## spinel CdAl2O4
r2SCAN+D3(BJ) results
total (electronic + ionic) dielectric constant: 9.0

## calcium ruthenium hydride (Ca2RuH6) [Fm-3m]
GW (G0W0@PBE) results
calculated minimum direct energy gap: 3.861 eV

## MgZn3Te4 [P-43m], +3% biaxial strain in the (110) plane
r2SCAN results
total (electronic + ionic) dielectric constant: 10.4

## strontium magnesium arsenide (SrMg2As2) [I4/mmm]
PBEsol results
remark: doubtful: the gap is so narrow that the bands may be inverted
conduction-band effective mass: 0.24 m_e

## Mo-Au compound MoAu [Cmme]
PBEsol results
cell volume per atom: 16.2 Å³ per atom

## ZrTiGe [I4/mmm]
PBEsol results
near-Fermi-level density of states (DOS, window half-width ≈ 0.2 eV): 0.912 states/eV per atom
Hill-averaged shear modulus GH: 67.51 GPa
Young's modulus (Voigt–Reuss–Hill average): 173.9 GPa
C11: 183.1 GPa
C12: 135.6 GPa
C13: 77.98 GPa

## Ti-Pd compound Ti3Pd5 [P4/mmm]
r2SCAN+D3(BJ)-ATM results
near-Fermi-level density of states (DOS, window half-width ≈ 0.2 eV): 0.620 states/eV per atom

## TiSi4C5 [P3m1]
PET-OMat-S (machine-learned potential) results
cell volume per atom: 11.1 Å³ per atom

## Mo-Pt-Ni compound Mo2PtNi [Pmm2], using the Mo2PtAg cell parameters
LDA results
near-Fermi-level density of states (DOS, window half-width ≈ 0.2 eV): 0.888 states/eV per atom
average Fermi velocity: 3.148 10⁵ m/s

## Bi1 Ca1 I1 O2 [Cmcm]
PBEsol results
conduction-band effective mass: 0.61 m_e

## europium copper cobalt phosphide (EuCuCoP2) [I-4m2]
r2SCAN results
C13: 56.94 GPa
C33: 63.13 GPa
C44: 84.95 GPa
max. atomic spin moment ms: 6.726 μB
Poisson's ratio νH in the Hill approximation: 0.223
longitudinal sound velocity vl (polycrystalline): 4.439 km s⁻¹

## V2GaC [P63/mmc], +3% biaxial strain in the (0001) plane, other dimensions held
HSE06 results
wavenumber of the lowest-lying optical phonon at the Brillouin zone centre (negative if imaginary): 93.69 1/cm

## PbHg2TeSSe [P21], on the lattice of CdHg2TeSSe
r2SCAN results
wavenumber of the lowest-lying optical phonon at the Brillouin zone centre (negative if imaginary): 22.55 1/cm

## B1 Cl2 Cs1 O3 Zn2 [R32], -1.5% biaxial strain in (0001), no Poisson relaxation
SevenNet-0 (machine-learned potential) results
wavenumber of the lowest-lying optical phonon at the Brillouin zone centre (negative if imaginary): 29.81 1/cm

## La-Hf-In compound LaHf2In3 [P4/mmm]
PET-OMat-S (machine-learned potential) results
cell volume per atom: 24.8 Å³ per atom

## ordered Mg0.2Cd0.8S0.4Se0.6 [R3m], -4.5% axial strain in the [0001] direction
PET-MAD-S 1.6+D3(BJ) (machine-learned potential) results
cell volume per atom: 26.0 Å³ per atom

## GaAl5As6 [C222]
PBEsol results
calculated band gap Eg: 1.35 eV

## V4AgAlC2 [P-6m2]
PBEsol results
C33: 313.9 GPa
C44: 84.15 GPa
Poisson's ratio νH in the Hill approximation: 0.254
longitudinal sound velocity vl (polycrystalline): 7.157 km s⁻¹
transverse elastic wave velocity in the polycrystal: 4.109 km s⁻¹
Debye temperature derived from elastic moduli: 594.3 K

## indium manganese gallium fluoride (InMnGaF6) [P312]
PBEsol0 results
C44: 9.39 GPa
max. atomic spin moment ms: 4.448 μB
Poisson's ratio νH in the Hill approximation: 0.358
longitudinal sound velocity vl (polycrystalline): 3.667 km s⁻¹
transverse elastic wave velocity in the polycrystal: 1.724 km s⁻¹
Debye temperature derived from elastic moduli: 227.6 K

## ordered PdNiGe0.5Si0.5 [P4mm]
PBEsol results
near-Fermi-level density of states (DOS, window half-width ≈ 0.2 eV): 0.153 states/eV per atom
Hill-averaged shear modulus GH: 68.26 GPa
Young's modulus (Voigt–Reuss–Hill average): 183.5 GPa
C11: 245.9 GPa
C12: 176.9 GPa
C13: 147.4 GPa

## ordered Ba2.5Sr0.5BPO3 [P-6m2]
MS-PBEl results
cell volume per atom: 22.2 Å³ per atom

## magnesium zinc cadmium sulfide (MgZn5CdS7) [Cm]
HSE06 results
D_calc: 3.877 g/cm^3
average distance from each atom to its closest neighbor: 2.368 Å
unit cell dimension a: 28.02 Å
b-axis length: 3.897 Å
c-axis lattice parameter: 5.505 Å
interaxial angle β in the conventional cell: 101.3 deg

## tungsten molybdenum titanium carbide (WMoTiC3) [P-6]
PET-OMat-S (machine-learned potential) results
formation enthalpy: -0.20 eV/atom

## Ca1 Mg2 O8 P2 [R-3]
B3LYP results
calculated band gap Eg: 7.74 eV